compound; space group; theory; enthalpy of mixing ΔH_mix from the F-43m end members LiGaC and LiAlC [meV per atom]
Li4AlGa3C4; P-43m; LDA; 1.057